DFT results

Within DFT-PBEsol, ordered Cs0.4Na0.2Li0.4Br (space group C2/m) is found to have a me* of 0.34 m₀.

Within DFT-PBEsol, La2Ni2O5 (space group P4_2/m) is found to have a me* of 1.69 m₀.

HfSHBr (space group R3m) was studied in GLLB-SC, where its me* equals 0.80 m₀.

Within DFT-r2SCAN, Pb6Te3SeBr4 (space group P1) is found to have a me* of 0.29 m₀.

KIBr2 (space group R-3m) was studied in DFT-HSE06, where its me* equals 0.67 m₀.

A sheet of SnS2 (space group R-3m) (2 layers) was studied in r2SCAN+rVV10, where its me* equals 0.37 m₀.

Sn2TeSe6 (space group C2/m) was studied in r2SCAN+D3(BJ), where its me* equals 0.34 m₀.

Within rMS-RPBEl, SnZrBr6 (space group R-3) is found to have a me* of 0.56 m₀.